First-principles data

formula	case	method	remark	log10(R_Co(0001)/R_SiO2) for uptake at 150 °C	log10(R_Co(0001)/R_SiO2) for uptake at 250 °C	log10(R_Co(0001)/R_SiO2) for uptake at 350 °C
bare Co(0001) versus amorphous SiO2 with 4.1 OH per nm²	initial uptake of (cyclopentadienyl)tris(dimethylamido)hafnium with no inhibitor, precursor at 10 Pa	transition-state theory on r2SCAN+rVV10 (no better than guessing on published processes)	this method missed its lab check on sticking probabilities; first steps on ideal surfaces, not a film's selectivity; one patch of a glass that a learned potential made; the slab has a lower form; this approach missed its lab check on selectivity; uptake on Co(0001) may be too high	0.0	0.0	0.0